Simulation summary

| compound | symmetry | system | functional | remark | result |
|---|---|---|---|---|---|
| ordered MgHf0.5Zr1.5In3 | I4mm, #107 | - | r2SCAN+D3(BJ)-ATM | doubtful: the cell and its end members may not have kept one structure | energy of mixing from MgHf2In3 and MgZr2In3 in the P4/mmm structure 0.224 meV/atom |
| Mg6Ir2Rh | P-3m1 | - | SCAN+rVV10 | - | volume 15.9 Å³ per atom |
| scandium zirconium phosphide ScZrP | P4/nmm, #129 | - | PBEsol | - | lowest optical phonon at the zone centre (negative if imaginary) 137.4 cm⁻¹; resistivity from phonons at 300 K (in the basal plane) 37.74 μΩ cm; resistivity from phonons at 300 K (along c) 83.23 μΩ cm; electron-phonon coupling constant λ 0.481; electrons' mean free path at 300 K 3.186 nm |
| zinc zirconium oxide Zn2ZrO4 | Fd-3m, #227 | - | vdW-DF3-opt2 | - | calculated band gap 2.83 eV |
| SrCa2Al intermetallic | P4/mmm, #123 | - | HSE12s | - | elastic Debye temperature 252.9 K |
| gold gallium selenide AuGaSe2 | P42/m, #84 | ε_biax = +2% in the (110) plane | PBEsol | - | lowest optical phonon at the zone centre (negative if imaginary) 41.36 cm⁻¹ |
| In3B3As4Sb2 | P3m1, #156 | - | PBEsol | - | bulk modulus 65 GPa |
| CdHgZn2S4 | R3m | -1.5% uniaxial strain along [11-20] | LDA | - | volume 21.4 Å³ per atom |
| Fe8Al intermetallic | I4/mmm, #139 | - | PBEsol | - | lowest optical phonon at the zone centre (negative if imaginary) 125.9 cm⁻¹ |
| CeOBr | P4/nmm | - | PBEsol | - | net magnetic moment 0.33 μB per atom |
| ScPt6Zn intermetallic | P4/mmm, #123 | - | r2SCAN | - | volume 15.2 Å³ per atom |
| lead aluminum tantalum oxide Pb2AlTaO6 | Fm-3m, #225 | - | PBEsol | - | formation energy -2.28 eV per atom |
| In2Al2As3Bi | Amm2, #38 | - | r2SCAN | - | lowest optical phonon at the zone centre (negative if imaginary) 26.43 cm⁻¹; mean lattice thermal conductivity at 300 K 10.97 W/(m K); mean lattice thermal conductivity at 300 K with a single isotope of each element 10.98 W/(m K) |
| BiLiOSe | P4/nmm, #129 | ε_biax = -1.5% in the (001) plane | r2SCAN | - | calculated band gap 1.74 eV |
| cesium strontium fluoride Cs2SrF4 | I4/mmm, #139 | pressure: 1 GPa | PBEsol | - | volume 22.8 Å³ per atom |
| vanadium silicide VSi | Pnma, #62 | constrained to the TiSi lattice | PBEsol | without LO-TO splitting | highest zone-center phonon frequency 406 cm⁻¹ |